{"compound": "VSi2", "space_group": "Fddd", "method": "r2SCAN", "unscreened plasma frequency [eV]": 3.18, "rms electron group velocity at EF [×10⁵ m/s]": 3.35, "ρλ [×10⁻¹⁶ Ω m²]": 17.4, "lowest Drude plasma frequency [eV]": 2.99, "plasma frequency along the direction where it is highest [eV]": 3.31, "resistivity × MFP along the best axis [×10⁻¹⁶ Ω m²]": 16.6, "experiment": "VSi2 (P6222): plasma energy 2.75 eV (optical)"}
{"compound": "Cu2Ni3La", "space_group": "Cmmm", "method": "r2SCAN", "unscreened plasma frequency [eV]": 3.86, "rms electron group velocity at EF [×10⁵ m/s]": 4.12, "ρλ [×10⁻¹⁶ Ω m²]": 14.4, "lowest Drude plasma frequency [eV]": 3.44, "plasma frequency along the direction where it is highest [eV]": 4.45, "resistivity × MFP along the best axis [×10⁻¹⁶ Ω m²]": 11.2}
{"compound": "Zn5Cu5Hf2", "space_group": "Pmmm", "method": "r2SCAN", "unscreened plasma frequency [eV]": 4.16, "rms electron group velocity at EF [×10⁵ m/s]": 5.52, "ρλ [×10⁻¹⁶ Ω m²]": 16.7, "lowest Drude plasma frequency [eV]": 3.32, "plasma frequency along the direction where it is highest [eV]": 5.20, "resistivity × MFP along the best axis [×10⁻¹⁶ Ω m²]": 10.9}
{"compound": "Sn4PtNi3Ca2", "space_group": "P-4m2", "method": "r2SCAN", "unscreened plasma frequency [eV]": 4.74, "rms electron group velocity at EF [×10⁵ m/s]": 5.99, "ρλ [×10⁻¹⁶ Ω m²]": 13.4, "lowest Drude plasma frequency [eV]": 3.56, "plasma frequency along the direction where it is highest [eV]": 5.23, "resistivity × MFP along the best axis [×10⁻¹⁶ Ω m²]": 10.6}
{"compound": "TcTi", "space_group": "Pm-3m", "method": "r2SCAN", "unscreened plasma frequency [eV]": 7.77, "rms electron group velocity at EF [×10⁵ m/s]": 6.58, "ρλ [×10⁻¹⁶ Ω m²]": 5.70}
{"compound": "Sc8CuC4", "space_group": "I4/m", "method": "r2SCAN", "unscreened plasma frequency [eV]": 1.73, "rms electron group velocity at EF [×10⁵ m/s]": 2.05, "ρλ [×10⁻¹⁶ Ω m²]": 37.4, "lowest Drude plasma frequency [eV]": 0.84, "plasma frequency along the direction where it is highest [eV]": 2.76, "resistivity × MFP along the best axis [×10⁻¹⁶ Ω m²]": 16.0}
{"compound": "Pd3NiTi2ZrAs4", "space_group": "Pm", "method": "r2SCAN", "unscreened plasma frequency [eV]": 1.12, "rms electron group velocity at EF [×10⁵ m/s]": 2.30, "ρλ [×10⁻¹⁶ Ω m²]": 96.3, "lowest Drude plasma frequency [eV]": 0.89, "plasma frequency along the direction where it is highest [eV]": 1.36, "resistivity × MFP along the best axis [×10⁻¹⁶ Ω m²]": 69.7}
{"compound": "Ce2Br5F2", "space_group": "Cmmm", "method": "r2SCAN+U", "unscreened plasma frequency [eV]": 0.23, "rms electron group velocity at EF [×10⁵ m/s]": 0.29, "ρλ [×10⁻¹⁶ Ω m²]": 367, "lowest Drude plasma frequency [eV]": 0.12, "plasma frequency along the direction where it is highest [eV]": 0.29, "resistivity × MFP along the best axis [×10⁻¹⁶ Ω m²]": 231}